Formula & Symmetry & System & Method & Remark & IP [eV] \\
\hline
Cd6Te5S & Cm & (010) surface & r²SCAN+rVV10 & - & 5.62 \\
(10$\bar{1}$0)-oriented BTO surface & P6$_{3}$/mmc, No. 194 & - & r2SCAN & - & 4.33 \\
(100)-oriented CsPaO$_{3}$ surface & Pm$\bar{3}$m, No. 221 & - & r²SCAN+rVV10 & - & 4.20 \\
orthorhombic Al1 Ge1 O6 Ta1 & Pbcn & (021) surface & r2SCAN & - & 7.13 \\
(001)-oriented CsBaTaO$_{4}$ surface & P4/nmm, No. 129 & - & r²SCAN+rVV10 & - & 3.34 \\
(011)-oriented Na$_{5}$NdO$_{4}$ surface & Immm, No. 71 & - & r2SCAN & 4f levels left out & 2.47 \\
La2WO6 & Ccce & (131) surface & r2SCAN & - & 6.37 \\
(001)-oriented yttrium metaborate surface & P$\bar{1}$, No. 2 & - & r²SCAN+rVV10 & - & 7.66 \\
(001)-oriented Ag$_{2}$Cd$_{2}$P$_{3}$S$_{9}$ surface & C2, No. 5 & - & r2SCAN & - & 6.38 \\
(111)-oriented Cs$_{2}$HgRu(CN)$_{6}$ surface & Fm$\bar{3}$m, No. 225 & - & r2SCAN & - & 5.39 \\
(001)-oriented BaInAsTe surface & P2$_{1}$/c, No. 14 & - & r²SCAN+rVV10 & - & 5.27 \\
rhombohedral Cs1 N4 Nb1 W1 & R-3m & (0001) surface & r²SCAN+rVV10 & - & 3.60 \\